Calculated properties

Within r2SCAN+U, F4 Fe1 Mg1 [C2/c, no. 15] is found to have a mean electron effective mass of 1.70 electron masses. Sr(OH)2·H2O [Pmc21, no. 26] was studied in r2SCAN+rVV10, where its mean electron effective mass equals 0.51 electron masses. Within DFT (r2SCAN), Ag1 Bi1 O5 V1 [P-1, no. 2] is found to have a mean electron effective mass of 13.00 electron masses. Within r2SCAN+rVV10, C15H14BrN3O2S [P-1, no. 2] is found to have a mean electron effective mass of 5.10 electron masses. Within DFT (r2SCAN), Hf1 O6 Sn1 Sr2 [Fm-3m, no. 225] is found to have a mean electron effective mass of 0.37 electron masses. Ba2 S4 Si1 [Ama2, no. 40] was studied in r2SCAN+rVV10, where its mean electron effective mass equals 0.99 electron masses. Ag1 As1 F6 [Fm-3m, no. 225] was studied in DFT (r2SCAN), where its mean electron effective mass equals 0.59 electron masses. Cl6 Tl3 V1 [P21/c, no. 14] was studied in r2SCAN+U+rVV10, where its mean electron effective mass equals 6.10 electron masses. Ag1 Cu1 I2 [Pmn21, no. 31] was studied in r2SCAN+rVV10, where its mean electron effective mass equals 0.19 electron masses. Within r2SCAN+rVV10, Br4 In1 Na1 Sr1 [Imma, no. 74] is found to have a mean electron effective mass of 1.40 electron masses. Within r2SCAN+rVV10, C3H5ClCu2N4S [C2/c] is found to have a mean electron effective mass of 20.00 electron masses. NaAuC2 [P4/mmm] was studied in DFT (r2SCAN), where its mean electron effective mass equals 0.27 electron masses.